First-principles data

ωB97X-D3(BJ) run on homogeneous gas-phase silylation step CrO2Cl2 + Si2H6 → CrO2(SiH3)Cl + SiH3Cl (remark: a species has a lower, rearranged form) finished: Cr-Si distance (new bond in the first product) = 2.39 Å, Cr-Si Mayer bond order (new bond in the first product) = 0.80, Hirshfeld charge on the Cr in the first product = 0.60 e